Relaxed structures from a DFT study of these cases:
- C on O's site with added H near the interface of amorphous SiO2 on amorphous InGaZnO4 (model 2)
- C on O's site near the interface of amorphous SiO2 on amorphous InGaZnO4 (model 2)

They can include metastable forms and reference structures, such as a clean host or a free molecule. Learned potentials proposed many of the starting structures, and made any amorphous part.

A periodic cell (CGa20HIn20O149Si35Zn20, charge +2, net moment 1 μB), relaxed in r2SCAN:
246
Lattice="11 0 0 0 11 0 0 0 26.7144" pbc="T T T"
O 4.699 3.213 0.007
O 3.455 9.087 0.018
In 8.389 5.87 0.096
Zn 8.985 1.192 0.209
O 6.957 1.522 0.176
Zn 10.709 3.542 0.607
O 7.186 4.025 0.586
O 6.615 6.946 0.693
Zn 5.834 0.196 0.856
O 6.727 9.511 0.858
O 9.698 10.551 0.942
Ga 2.515 10.504 1.032
Zn 2.667 7.574 1.155
O 9.69 7.799 1.219
O 4.197 0.037 1.735
Zn 2.349 2.541 1.712
O 3.914 6.249 1.695
O 9.548 2.421 1.816
O 1.456 9.148 1.784
O 1.022 4.069 2.02
O 1.591 0.829 2.104
O 9.073 5.359 2.09
In 8.445 9.244 2.179
Zn 10.696 6.599 2.308
Zn 10.545 0.711 2.393
In 7.896 3.474 2.568
In 5.702 6.656 2.56
O 1.449 6.818 2.979
O 3.458 3.287 3.056
In 2.803 5.233 3.162
O 6.616 2.046 3.386
O 7.446 7.666 3.4
Ga 4.575 10.263 3.395
O 8.962 10.797 3.507
Ga 1.677 8.577 3.591
O 6.762 5.094 3.655
O 3.58 8.736 3.684
O 6.37 10.212 3.732
In 0.058 3.56 3.781
Ga 8.489 6.028 3.809
Zn 4.83 2.396 4.012
Zn 1.935 0.76 4.118
Ga 7.405 0.671 4.348
O 0.215 1.601 4.274
O 3.85 0.614 4.438
O 9.165 4.089 4.397
O 4.453 6.231 4.426
O 10.032 6.821 4.415
O 0.959 9.973 4.6
Zn 6.904 8.707 5.047
Zn 10.11 0.085 5.119
O 1.561 4.614 5.103
Ga 5.773 5.168 5.342
Ga 3.773 7.693 5.442
O 8.626 1.324 5.621
O 1.869 7.76 5.566
O 4.623 3.637 5.664
In 0.281 6.355 6.019
O 5.043 9.012 5.957
Ga 2.808 3.588 6.114
O 6.759 6.765 6.115
O 8.3 9.567 6.092
O 6.149 0.955 6.248
O 2.519 1.763 6.405
In 9.026 3.235 6.373
O 7.072 4.26 6.448
Ga 1.136 9.437 6.432
In 4.263 0.099 6.467
O 0.005 10.907 6.91
O 9.678 5.303 7.074
O 4.127 6.621 7.059
Zn 7.835 0.356 7.23
Zn 6.101 2.688 7.175
O 10.929 2.918 7.192
Ga 7.901 5.835 7.26
O 2.705 9.88 7.294
Ga 0.94 1.398 7.355
Zn 5.678 7.806 7.439
O 10.902 8.297 7.428
Ga 9.105 8.848 7.531
O 2.689 4.098 7.932
O 8.051 2.239 8.116
O 1.199 6.184 8.128
Zn 0.568 4.332 8.267
Ga 3.075 5.961 8.368
O 8.29 7.416 8.401
O 4.405 0.626 8.596
O 8.44 10.125 8.755
Zn 3.308 2.419 8.877
O 5.353 3.077 8.956
O 7.505 5.151 9.029
O 5.517 8.747 9.04
O 1.548 1.545 9.102
Ga 0.743 7.791 9.19
In 3.623 9.679 9.154
O 2.714 7.686 9.598
Ga 5.907 4.668 9.673
Ga 8.539 2.554 9.817
Ga 8.887 6.21 9.84
O 4.218 5.553 9.879
Zn 9.974 10.478 9.911
O 0.689 9.571 9.95
O 9.574 4.244 10.25
In 7.191 8.89 10.241
O 10.453 7.089 10.298
In 5.357 1.248 10.37
O 9.829 1.36 10.385
C 10.933 4.078 10.374
Ga 0.51 2.175 10.495
H 0.403 4.984 10.772
O 3.68 2.567 11.014
O 3.64 10.659 11.049
O 7.239 2.145 11.088
O 8.001 7.045 11.247
Ga 3.689 7.111 11.181
O 6.272 10.542 11.321
O 8.884 9.69 11.456
Ga 4.104 4.29 11.572
O 5.995 4.71 11.557
In 1.65 10.255 11.675
O 5.398 7.741 11.758
O 1.194 1.339 11.948
In 7.898 0.476 12.307
O 3.041 5.667 12.256
In 9.759 7.993 12.323
O 2.857 8.419 12.317
In 4.688 9.583 12.587
In 6.766 6.38 12.847
Zn 6.426 3.305 13.049
O 0.091 6.526 12.985
In 2.833 1.944 13.066
O 4.405 3.564 13.3
O 0.453 9.298 13.265
Zn 10.741 4.84 13.374
O 6.256 1.476 13.546
Zn 1.645 7.461 13.452
O 2.428 10.908 13.729
O 9.852 3.346 13.759
O 7.571 4.638 13.93
O 8.348 7.454 13.904
O 8.859 0.387 14.011
In 3.534 5.17 14.335
O 5.269 6.47 14.397
O 5.277 10.264 14.37
Si 1.202 10.16 14.498
O 2.203 3.271 14.654
Si 5.554 0.763 14.843
Si 8.762 3.904 14.824
O 0.163 0.12 15.234
O 4.114 1.564 15.153
O 2.298 6.632 15.165
Si 9.561 10.836 15.311
Si 8.307 7.995 15.453
O 9.309 9.242 15.501
O 1.732 9.095 15.587
O 7.971 2.811 15.683
Si 3.163 2.697 15.848
Si 5.45 7.313 15.803
O 6.735 8.26 15.759
O 9.649 4.821 15.875
O 4.183 8.274 16.002
O 6.388 0.873 16.228
O 4.077 4.051 16.197
Si 2.629 7.898 16.175
O 8.999 0.548 16.641
Si 7.773 1.576 16.71
O 8.705 7.011 16.652
O 5.437 6.171 16.967
O 2.378 2.158 17.098
Si 9.324 5.66 17.25
Si 4.807 4.785 17.496
O 2.355 7.625 17.716
O 5.907 3.793 18.053
O 8.3 4.788 18.13
O 7.792 2.136 18.22
O 10.524 6.101 18.241
O 0.419 0.864 18.299
Si 1.697 1.856 18.527
O 3.648 4.96 18.575
Si 7.373 3.611 18.719
O 1.218 3.242 19.197
Si 2.48 7.957 19.305
O 9.809 9.769 19.281
O 2.822 1.118 19.435
Si 10.699 0.117 19.552
O 2.931 9.479 19.551
Si 10.788 6.538 19.801
O 1.045 7.546 19.897
Si 3.764 5.463 20.127
O 3.579 7.057 20.058
O 7.333 3.702 20.317
O 9.757 1.166 20.359
Si 2.522 10.816 20.368
O 9.591 7.422 20.461
Si 1.192 3.979 20.646
O 0.069 5.154 20.614
Si 9.22 8.996 20.625
O 0.927 10.748 20.563
O 5.228 5.199 20.685
O 2.623 4.683 20.947
O 7.627 9.081 20.961
Si 6.392 4.389 21.444
Si 9.307 0.605 21.82
O 0.974 2.817 21.752
O 9.776 10 21.837
O 3.228 10.988 21.793
O 7.689 0.561 21.941
O 5.539 9.935 22.236
Si 7.135 10.036 22.207
O 5.693 3.208 22.291
O 7.207 5.431 22.333
Si 4.312 10.699 22.946
O 9.994 1.524 22.95
Si 0.426 2.26 23.162
O 8.725 7.393 23.349
O 9.532 4.976 23.416
Si 8.176 5.87 23.546
O 4.888 1.056 23.616
Si 5.234 2.626 23.699
O 7.726 9.716 23.69
O 1.345 1.226 24.031
O 3.669 9.805 24.126
O 3.862 3.349 24.231
O 0.433 3.491 24.195
O 0.871 6.012 24.268
Si 8.784 8.67 24.343
Si 10.714 4.891 24.486
O 6.402 2.927 24.795
O 3.189 7.281 24.786
O 10.227 9.181 24.782
O 7.503 5.661 24.971
Si 3.916 8.665 25.239
Si 1.991 6.36 25.377
O 5.519 8.424 25.363
Si 1.143 1.276 25.648
Si 3.393 3.528 25.757
O 8.092 8.208 25.771
O 2.652 4.948 25.955
O 10.193 4.915 26.048
O 10.734 1.861 26.192
O 1.441 10.803 26.242
O 2.331 2.343 26.29
Si 6.32 2.988 26.414
Si 6.648 8.287 26.485
O 1.257 7.17 26.576
In 10.951 9.04 26.699

A periodic cell (CGa20HIn20O149Si35Zn20, charge +1), relaxed in r2SCAN:
246
Lattice="11 0 0 0 11 0 0 0 26.7144" pbc="T T T"
O 4.71 3.202 0.003
In 10.963 9.041 0.006
O 3.461 9.086 0.034
In 8.39 5.854 0.102
Zn 8.99 1.185 0.218
O 6.958 1.506 0.177
Zn 10.704 3.538 0.629
O 7.193 4.013 0.585
O 6.628 6.944 0.699
Zn 5.848 0.193 0.899
O 6.752 9.511 0.871
Ga 2.521 10.508 1.048
O 9.712 10.552 0.955
Zn 2.667 7.574 1.183
O 9.703 7.804 1.237
Zn 2.343 2.552 1.725
O 3.936 6.255 1.697
O 4.204 0.032 1.755
O 9.527 2.411 1.798
O 1.454 9.159 1.795
O 1.01 4.065 2.04
O 1.6 0.837 2.108
O 9.074 5.356 2.089
In 8.466 9.25 2.205
Zn 10.705 6.59 2.323
Zn 10.546 0.731 2.41
In 7.9 3.472 2.585
In 5.716 6.668 2.573
O 3.497 3.307 3.015
O 1.475 6.826 2.95
In 2.826 5.243 3.18
O 6.612 2.046 3.393
O 7.466 7.67 3.411
Ga 4.576 10.27 3.425
O 8.962 10.82 3.519
Ga 1.671 8.577 3.611
O 6.766 5.101 3.657
O 3.576 8.745 3.687
O 6.375 10.223 3.741
In 0.083 3.589 3.837
Ga 8.503 6.022 3.821
Zn 4.824 2.408 4.026
Zn 1.935 0.763 4.132
O 0.216 1.612 4.259
Ga 7.403 0.685 4.378
O 9.163 4.09 4.396
O 4.455 6.251 4.43
O 10.07 6.791 4.405
O 3.85 0.626 4.457
O 0.952 9.989 4.605
Zn 10.104 0.112 5.139
O 1.595 4.633 5.091
Zn 6.905 8.717 5.062
Ga 5.762 5.176 5.344
Ga 3.765 7.71 5.455
O 1.859 7.772 5.55
O 8.63 1.364 5.636
O 4.606 3.651 5.654
O 5.037 9.035 5.956
Ga 2.8 3.599 6.146
In 0.275 6.349 6.071
O 6.736 6.793 6.103
O 8.316 9.59 6.074
O 6.152 0.971 6.272
O 2.523 1.769 6.42
In 9.041 3.285 6.408
O 7.052 4.278 6.443
Ga 1.131 9.464 6.44
In 4.258 0.12 6.498
O 0.017 10.951 6.919
O 10.997 3.021 7.125
O 9.619 5.351 7.061
O 4.118 6.638 7.065
Zn 6.117 2.709 7.203
Zn 7.855 0.405 7.255
Ga 7.858 5.873 7.266
O 2.711 9.866 7.297
Ga 0.927 1.458 7.373
Zn 5.664 7.827 7.448
O 10.893 8.323 7.41
Ga 9.095 8.87 7.53
O 2.711 4.109 7.952
O 8.078 2.292 8.13
O 1.192 6.194 8.094
Ga 3.061 5.977 8.375
O 8.267 7.458 8.411
Zn 0.623 4.272 8.467
O 4.383 0.622 8.629
O 8.457 10.17 8.739
Zn 3.308 2.422 8.917
O 5.337 3.07 8.97
O 7.422 5.214 9.01
O 5.514 8.767 9.043
O 1.518 1.619 9.124
Ga 0.729 7.796 9.17
In 3.605 9.668 9.175
O 2.698 7.673 9.602
Ga 5.867 4.672 9.691
Ga 8.557 2.627 9.844
Ga 8.875 6.178 9.839
O 4.181 5.543 9.901
O 0.71 9.587 9.919
Zn 9.998 10.517 9.905
In 7.215 8.899 10.217
O 9.489 4.305 10.256
O 10.434 7.105 10.262
In 5.364 1.231 10.399
O 9.832 1.398 10.402
C 10.966 4.131 10.458
Ga 0.5 2.226 10.57
H 0.414 5.124 10.589
O 7.239 2.129 11.062
O 3.69 2.535 11.062
O 3.621 10.616 11.078
O 7.974 7.05 11.23
Ga 3.643 7.079 11.204
O 6.271 10.516 11.33
O 8.91 9.697 11.421
Ga 4.1 4.264 11.617
O 5.979 4.7 11.571
In 1.628 10.2 11.697
O 5.346 7.708 11.773
O 1.198 1.291 11.96
In 7.915 0.485 12.277
O 2.982 5.621 12.262
In 9.716 7.967 12.327
O 2.793 8.356 12.348
Zn 10.753 4.571 12.56
In 4.663 9.54 12.605
In 6.75 6.393 12.851
O 10.908 6.41 12.986
In 2.821 1.9 13.094
Zn 6.44 3.352 13.13
O 4.411 3.581 13.349
O 0.42 9.242 13.281
Zn 1.496 7.316 13.382
O 6.253 1.502 13.505
O 9.841 3.36 13.615
O 2.411 10.848 13.753
O 7.608 4.7 13.931
O 8.248 7.571 13.895
O 8.716 0.201 14.044
O 5.312 10.271 14.348
In 3.481 5.166 14.351
O 5.248 6.46 14.414
Si 1.163 10.115 14.505
O 2.208 3.224 14.674
Si 8.871 3.952 14.739
Si 5.585 0.772 14.808
O 4.128 1.54 15.139
O 2.245 6.637 15.143
O 0.109 0.111 15.172
Si 9.524 10.78 15.33
Si 8.253 8 15.474
O 8.067 2.835 15.603
O 9.309 9.197 15.633
O 1.643 9.098 15.659
Si 3.187 2.671 15.849
Si 5.398 7.34 15.798
O 6.689 8.279 15.822
O 9.737 4.797 15.858
O 4.125 8.311 15.923
Si 2.586 7.896 16.148
O 6.421 0.935 16.184
O 4.075 4.039 16.209
O 9.014 0.565 16.638
Si 7.818 1.631 16.646
O 8.621 6.924 16.601
O 5.322 6.23 16.993
O 2.43 2.119 17.115
Si 9.364 5.639 17.199
Si 4.791 4.799 17.497
O 2.396 7.585 17.702
O 5.957 3.871 18.019
O 7.804 2.167 18.17
O 8.395 4.777 18.155
O 10.548 6.16 18.184
O 0.445 0.847 18.3
Si 1.726 1.836 18.53
O 3.65 4.897 18.609
Si 7.409 3.634 18.695
O 1.241 3.223 19.195
Si 2.5 7.935 19.282
O 9.812 9.765 19.276
Si 10.714 0.103 19.545
O 2.838 1.1 19.459
O 2.95 9.459 19.537
Si 10.798 6.545 19.754
O 1.06 7.545 19.879
Si 3.764 5.441 20.143
O 3.588 7.035 20.053
O 7.332 3.698 20.297
O 9.779 1.157 20.358
O 9.606 7.417 20.444
Si 2.534 10.785 20.368
Si 1.188 3.974 20.633
O 0.067 5.149 20.557
Si 9.23 8.987 20.619
O 0.938 10.716 20.557
O 5.223 5.188 20.72
O 2.612 4.681 20.968
O 7.638 9.067 20.967
Si 6.408 4.376 21.44
O 0.955 2.821 21.747
Si 9.321 0.595 21.815
O 9.787 9.989 21.833
O 3.235 10.945 21.797
O 7.703 0.55 21.934
Si 7.152 10.025 22.212
O 5.723 3.19 22.293
O 7.233 5.414 22.327
O 5.556 9.922 22.25
O 9.999 1.515 22.952
Si 4.322 10.683 22.953
Si 0.429 2.257 23.163
O 8.734 7.389 23.35
O 9.555 4.978 23.418
Si 8.193 5.863 23.544
O 4.889 1.05 23.608
Si 5.248 2.616 23.7
O 7.749 9.714 23.695
O 1.35 1.222 24.029
O 3.683 9.799 24.141
O 3.879 3.347 24.23
O 0.444 3.487 24.197
O 0.89 6.007 24.279
Si 8.801 8.662 24.351
Si 10.73 4.888 24.496
O 6.415 2.909 24.798
O 3.209 7.279 24.799
O 10.245 9.167 24.794
O 7.517 5.651 24.967
Si 3.929 8.664 25.261
Si 2.009 6.359 25.39
O 5.533 8.431 25.381
Si 1.152 1.275 25.651
Si 3.405 3.522 25.758
O 8.104 8.2 25.775
O 2.671 4.944 25.959
O 10.203 4.91 26.054
O 10.742 1.859 26.191
O 1.456 10.804 26.245
O 2.338 2.343 26.284
Si 6.329 2.972 26.418
Si 6.667 8.288 26.5
O 1.271 7.169 26.583

A periodic cell (CGa20HIn20O149Si35Zn20, charge +3), relaxed in r2SCAN:
246
Lattice="11 0 0 0 11 0 0 0 26.7144" pbc="T T T"
In 8.356 5.831 0.039
O 3.445 9.122 0.019
Zn 8.947 1.161 0.19
O 6.924 1.479 0.18
O 7.163 3.996 0.544
Zn 10.658 3.513 0.595
O 6.635 6.942 0.694
Zn 5.789 0.152 0.855
O 6.732 9.494 0.877
O 9.695 10.532 0.919
Ga 2.491 10.531 1.047
Zn 2.658 7.616 1.16
O 9.717 7.772 1.188
Zn 2.295 2.594 1.687
O 3.924 6.316 1.709
O 4.168 0.053 1.776
O 9.49 2.403 1.806
O 1.434 9.176 1.793
O 0.943 4.112 2.015
O 1.561 0.87 2.119
O 9.015 5.366 2.061
In 8.487 9.194 2.143
Zn 10.729 6.518 2.215
Zn 10.529 0.717 2.36
In 7.857 3.515 2.534
In 5.711 6.719 2.566
O 3.429 3.346 3.005
O 1.444 6.843 2.972
In 2.812 5.289 3.172
O 6.559 2.09 3.351
O 7.439 7.722 3.439
Ga 4.505 10.35 3.469
O 8.955 10.796 3.455
Ga 1.583 8.609 3.602
O 6.734 5.159 3.698
In 0.029 3.577 3.792
Ga 8.479 6.063 3.78
O 3.48 8.849 3.777
O 6.291 10.26 3.836
Zn 4.777 2.468 3.998
Ga 7.439 0.684 4.147
Zn 1.86 0.788 4.128
O 0.14 1.624 4.303
O 10.047 6.813 4.348
O 9.114 4.101 4.369
O 4.431 6.348 4.433
O 3.78 0.715 4.499
O 0.817 10.017 4.593
O 1.543 4.643 5.092
Zn 6.857 8.756 5.132
Zn 10.007 0.141 5.159
Ga 5.705 5.282 5.368
Ga 3.693 7.803 5.457
O 8.431 1.345 5.584
O 4.571 3.703 5.642
O 1.756 7.82 5.564
In 0.274 6.329 5.947
O 4.978 9.105 6.066
O 8.339 9.595 6.088
Ga 2.764 3.65 6.173
In 8.867 3.281 6.313
O 6.648 6.914 6.266
Ga 1.008 9.518 6.413
O 2.438 1.837 6.517
O 6.966 4.382 6.509
In 4.12 0.216 6.561
O 5.965 1.039 6.676
O 10.931 0.035 6.971
O 9.531 5.444 6.982
O 3.973 6.682 7.022
O 10.816 3.069 7.118
Zn 5.948 2.861 7.204
O 2.602 9.923 7.193
Zn 7.743 0.461 7.263
Ga 0.817 1.573 7.418
Ga 7.796 5.967 7.354
Zn 5.431 7.889 7.561
O 10.891 8.439 7.57
Ga 9.091 8.951 7.58
O 2.783 4.169 7.946
O 8.06 2.363 8.14
O 0.993 6.123 8.115
Zn 10.858 4.556 8.308
Ga 2.916 5.989 8.324
O 8.355 7.552 8.596
O 8.451 10.285 8.745
O 4.069 0.577 8.865
Zn 3.13 2.605 9.081
O 5.269 3.087 9.077
O 7.395 5.346 9.087
In 3.165 9.717 9.147
O 1.321 1.748 9.228
Ga 0.699 7.785 9.198
O 5.197 8.596 9.341
O 2.58 7.663 9.402
Ga 5.873 4.701 9.717
Ga 8.608 2.849 9.792
O 4.279 5.767 9.814
Zn 10.11 10.723 9.79
O 9.677 4.429 9.906
Ga 8.99 6.209 9.963
O 0.943 9.841 9.966
In 7.288 8.935 10.218
In 5.481 1.294 10.255
O 10.594 7.198 10.536
O 9.802 1.572 10.572
Ga 0.493 2.432 10.729
Ga 4.239 7.491 10.742
H 0.994 5.143 10.798
O 3.147 3.232 10.988
O 7.266 2.39 11.064
O 6.486 10.682 11.162
O 8.164 7.119 11.341
O 9.076 9.873 11.291
C 0.749 4.273 11.436
Ga 3.991 4.722 11.567
O 5.942 4.905 11.578
O 3.228 8.918 11.642
O 3.931 0.607 11.673
In 1.824 10.59 11.718
O 5.737 7.975 11.847
In 8.146 0.746 12.194
O 1.137 1.526 12.26
O 3.298 6.283 12.282
In 9.745 8.256 12.348
In 4.966 9.876 12.506
O 0.712 4.473 12.653
In 3.176 2.11 12.881
Zn 6.48 3.422 12.875
In 6.915 6.489 12.916
Zn 2.153 7.633 12.981
O 4.371 3.843 13.268
O 0.629 8.835 13.287
O 6.379 1.608 13.517
O 7.758 4.69 13.746
O 2.409 10.63 13.732
O 9.534 2.765 13.846
Zn 0.361 2.633 13.873
O 8.584 10.725 13.866
O 8.515 7.6 13.975
In 3.68 5.403 14.389
O 5.428 6.588 14.446
O 5.4 10.329 14.377
Si 1.176 9.947 14.492
O 2.111 2.99 14.609
O 0.026 0.025 14.809
Si 5.671 0.84 14.786
Si 8.743 3.84 14.763
O 2.356 6.872 14.938
O 4.207 1.636 15.021
Si 9.45 10.758 15.201
Si 8.39 8.016 15.568
O 7.703 3.068 15.739
Si 3.172 2.629 15.799
O 9.764 4.65 15.786
O 1.627 9.179 15.824
O 9.352 9.272 15.85
Si 5.49 7.419 15.87
O 6.823 8.293 15.906
O 4.206 8.387 15.975
O 3.973 4.073 16.14
O 6.426 0.899 16.21
Si 2.65 7.974 16.152
O 9.075 0.86 16.299
Si 7.755 1.715 16.635
O 8.752 6.838 16.568
O 5.299 6.212 16.958
O 2.454 2.062 17.073
Si 9.425 5.512 17.161
Si 4.768 4.772 17.467
O 2.456 7.469 17.648
O 5.942 3.83 17.956
O 8.399 4.706 18.096
O 10.615 6.004 18.14
O 0.449 0.794 18.235
O 7.809 2.11 18.19
Si 1.734 1.775 18.499
O 3.635 4.852 18.578
Si 7.39 3.596 18.675
O 1.251 3.161 19.162
Si 2.51 7.868 19.235
O 9.79 9.726 19.209
O 2.849 1.032 19.405
O 2.964 9.395 19.448
Si 10.72 0.043 19.492
Si 10.81 6.471 19.708
O 1.055 7.494 19.792
O 3.576 6.978 20.038
Si 3.757 5.386 20.123
O 9.811 1.113 20.31
O 7.32 3.679 20.267
Si 2.545 10.709 20.306
O 9.604 7.36 20.35
O 0.081 5.095 20.54
O 0.948 10.628 20.478
Si 1.193 3.91 20.608
Si 9.224 8.931 20.557
O 5.226 5.153 20.668
O 2.62 4.607 20.944
O 7.636 9.004 20.923
Si 6.402 4.359 21.417
O 0.953 2.761 21.721
O 3.227 10.866 21.741
O 7.706 0.5 21.848
Si 9.326 0.543 21.757
O 9.791 9.935 21.766
O 5.553 9.881 22.208
Si 7.149 9.983 22.154
O 5.715 3.186 22.279
O 7.23 5.413 22.279
O 9.987 1.459 22.909
Si 4.317 10.643 22.902
Si 0.405 2.217 23.135
O 8.732 7.377 23.323
O 9.536 4.965 23.395
O 4.865 1.026 23.54
Si 8.177 5.856 23.505
O 7.744 9.702 23.646
Si 5.223 2.587 23.669
O 1.323 1.195 24.023
O 3.675 9.783 24.109
O 3.853 3.312 24.213
O 0.408 3.455 24.164
O 0.877 5.98 24.282
Si 8.788 8.656 24.314
Si 10.711 4.864 24.468
O 6.384 2.863 24.78
O 3.183 7.277 24.816
O 10.233 9.163 24.755
O 7.476 5.647 24.919
Si 3.909 8.668 25.246
Si 1.993 6.34 25.392
O 5.51 8.428 25.382
Si 1.115 1.268 25.636
Si 3.383 3.501 25.738
O 8.089 8.206 25.748
O 2.666 4.929 25.959
O 10.174 4.889 26.029
O 10.701 1.843 26.183
O 2.296 2.34 26.28
O 1.421 10.804 26.253
Si 6.294 2.938 26.395
Si 6.656 8.283 26.482
O 1.254 7.146 26.596
O 4.679 3.168 26.707
In 10.956 9.031 26.667

A periodic cell (CGa20HIn20O149Si35Zn20, charge +3), relaxed in r2SCAN:
246
Lattice="11 0 0 0 11 0 0 0 26.7144" pbc="T T T"
In 8.379 5.897 0.07
Zn 8.988 1.202 0.188
O 6.966 1.539 0.176
Zn 10.719 3.566 0.567
O 7.19 4.039 0.562
O 6.588 6.959 0.67
Zn 5.825 0.211 0.831
O 6.708 9.522 0.836
O 9.691 10.56 0.919
Ga 2.51 10.519 1.02
Zn 2.683 7.606 1.105
O 9.68 7.808 1.18
O 4.192 0.054 1.728
Zn 2.362 2.539 1.694
O 3.876 6.264 1.689
O 9.591 2.453 1.847
O 1.474 9.142 1.774
O 1.042 4.087 1.984
O 1.582 0.835 2.112
O 9.065 5.376 2.073
In 8.429 9.242 2.141
Zn 10.682 6.633 2.287
Zn 10.548 0.689 2.371
In 7.886 3.489 2.534
In 5.674 6.663 2.538
O 3.427 3.281 3.088
In 2.768 5.234 3.139
O 1.397 6.815 3.06
O 6.621 2.048 3.356
O 7.409 7.677 3.371
Ga 4.572 10.273 3.384
O 8.976 10.775 3.484
O 6.746 5.095 3.632
Ga 1.693 8.593 3.577
In 0.003 3.521 3.677
O 3.591 8.735 3.685
O 6.368 10.215 3.72
Ga 8.455 6.047 3.775
Zn 4.838 2.388 3.99
Zn 1.929 0.777 4.132
Ga 7.422 0.665 4.291
O 0.21 1.608 4.307
O 3.845 0.615 4.44
O 9.156 4.101 4.38
O 4.442 6.215 4.418
O 9.957 6.901 4.382
O 0.966 9.966 4.612
Zn 6.909 8.708 5.032
Zn 10.123 0.064 5.109
O 1.511 4.589 5.117
Ga 5.779 5.165 5.33
Ga 3.791 7.681 5.441
O 8.619 1.292 5.586
O 1.891 7.764 5.596
O 4.644 3.621 5.654
In 0.28 6.397 5.879
O 5.057 9.001 5.961
Ga 2.824 3.571 6.063
O 6.782 6.743 6.101
O 8.297 9.561 6.105
O 6.131 0.948 6.238
In 9.015 3.192 6.322
O 2.479 1.763 6.408
O 7.092 4.246 6.445
In 4.264 0.083 6.464
Ga 1.149 9.431 6.45
O 0.004 10.89 6.924
O 9.747 5.287 6.992
O 4.152 6.613 7.059
Zn 7.8 0.303 7.192
Zn 6.087 2.674 7.163
Ga 7.954 5.808 7.221
O 2.709 9.893 7.313
Ga 0.93 1.378 7.399
O 10.8 2.832 7.387
Zn 5.71 7.793 7.435
O 10.922 8.27 7.441
Ga 9.132 8.852 7.535
O 2.701 4.092 7.881
Zn 0.568 4.409 7.933
O 8.013 2.17 8.069
O 1.23 6.155 8.207
O 8.329 7.379 8.345
Ga 3.112 5.938 8.369
O 4.408 0.624 8.607
O 8.431 10.078 8.79
Zn 3.333 2.438 8.856
O 5.371 3.075 8.957
O 7.615 5.096 9.026
O 5.54 8.73 9.041
O 1.567 1.593 9.135
Ga 0.76 7.752 9.217
In 3.649 9.666 9.16
O 2.746 7.688 9.608
Ga 5.98 4.65 9.661
Ga 8.521 2.36 9.76
Ga 8.873 6.287 9.817
O 4.279 5.543 9.86
O 0.689 9.518 9.974
Zn 9.956 10.372 9.977
O 10.489 6.997 10.35
In 7.163 8.895 10.304
In 5.335 1.223 10.398
O 9.864 1.277 10.357
O 9.599 4.124 10.383
Ga 0.517 2.104 10.547
C 10.778 3.974 10.791
O 3.679 2.557 11.021
O 7.251 2.062 11.062
O 3.643 10.634 11.067
H 0.222 4.892 11.21
O 7.994 7.047 11.236
Ga 3.719 7.122 11.171
O 6.243 10.517 11.381
Ga 4.126 4.286 11.539
O 6.023 4.683 11.546
O 8.879 9.623 11.526
In 1.659 10.214 11.692
O 5.408 7.757 11.781
O 1.208 1.289 11.995
O 3.076 5.674 12.222
O 2.863 8.395 12.346
In 7.868 0.42 12.352
In 9.79 7.883 12.404
In 4.66 9.58 12.661
In 6.785 6.365 12.829
In 2.844 1.939 13.075
Zn 6.439 3.319 13.059
O 0.081 6.402 13.192
O 4.391 3.584 13.294
O 0.429 9.296 13.252
Zn 1.612 7.434 13.41
O 6.19 1.503 13.515
O 10.03 3.482 13.729
O 2.43 10.869 13.756
O 7.631 4.637 13.856
O 8.288 7.475 13.901
O 8.925 0.562 13.984
Zn 0.296 4.802 14.206
In 3.62 5.243 14.292
O 5.336 6.482 14.408
O 5.239 10.334 14.427
Si 1.179 10.136 14.504
O 2.109 3.423 14.624
Si 8.863 3.944 14.721
Si 5.487 0.853 14.844
O 4.009 1.657 15.107
O 0.163 0.121 15.245
O 2.265 6.561 15.178
Si 9.55 10.902 15.281
Si 8.278 8.046 15.436
O 9.25 9.312 15.395
O 8.073 2.88 15.63
O 1.653 9.029 15.577
Si 3.074 2.807 15.829
O 9.755 4.885 15.826
Si 5.438 7.353 15.809
O 6.718 8.306 15.8
O 4.13 8.277 15.889
O 6.334 1.06 16.202
O 4.033 4.113 16.186
Si 2.595 7.864 16.156
O 8.937 0.566 16.609
O 8.752 7.068 16.608
Si 7.777 1.671 16.663
O 5.371 6.236 16.987
O 2.269 2.248 17.052
Si 9.36 5.716 17.214
Si 4.771 4.83 17.501
O 2.392 7.612 17.708
O 5.904 3.855 18.011
O 8.299 4.847 18.04
O 7.81 2.218 18.174
O 10.546 6.135 18.222
O 0.365 0.912 18.274
Si 1.645 1.899 18.504
O 3.619 4.964 18.589
Si 7.376 3.685 18.674
O 1.187 3.277 19.198
Si 2.485 7.978 19.295
O 9.782 9.802 19.257
O 2.794 1.142 19.363
Si 10.67 0.149 19.532
O 2.933 9.504 19.514
Si 10.788 6.575 19.79
O 1.04 7.589 19.874
Si 3.742 5.48 20.14
O 3.567 7.075 20.067
O 7.344 3.783 20.269
Si 2.511 10.847 20.318
O 9.739 1.194 20.356
O 9.58 7.451 20.433
O 0.916 10.773 20.517
Si 1.168 4.008 20.65
O 0.057 5.194 20.608
Si 9.203 9.023 20.603
O 5.209 5.213 20.683
O 7.611 9.099 20.94
O 2.602 4.702 20.961
Si 6.395 4.419 21.421
O 3.22 0.032 21.742
O 0.943 2.842 21.747
Si 9.289 0.623 21.812
O 9.764 10.02 21.817
O 7.671 0.577 21.929
O 5.517 9.949 22.201
Si 7.113 10.051 22.183
O 5.724 3.22 22.267
O 7.2 5.465 22.313
Si 4.293 10.724 22.902
O 9.975 1.535 22.951
Si 0.405 2.274 23.156
O 8.73 7.408 23.336
O 9.521 4.986 23.399
Si 8.169 5.889 23.527
O 4.879 1.073 23.58
Si 5.242 2.637 23.669
O 7.699 9.723 23.668
O 1.332 1.239 24.02
O 3.645 9.828 24.082
O 3.874 3.366 24.209
O 0.418 3.501 24.197
O 0.862 6.026 24.249
Si 8.766 8.69 24.321
Si 10.703 4.907 24.468
O 6.405 2.922 24.777
O 3.176 7.304 24.765
O 10.205 9.217 24.761
O 7.492 5.676 24.951
Si 3.903 8.693 25.198
O 5.504 8.448 25.33
Si 1.986 6.372 25.354
Si 1.139 1.292 25.636
Si 3.397 3.542 25.733
O 8.076 8.222 25.752
O 2.653 4.961 25.931
O 10.184 4.941 26.032
O 10.731 1.877 26.191
O 1.426 10.819 26.241
O 2.333 2.354 26.276
Si 6.322 2.999 26.392
Si 6.627 8.3 26.457
O 1.253 7.18 26.56
O 4.701 3.225 26.705
O 3.45 9.12 26.698
In 10.944 9.051 26.661
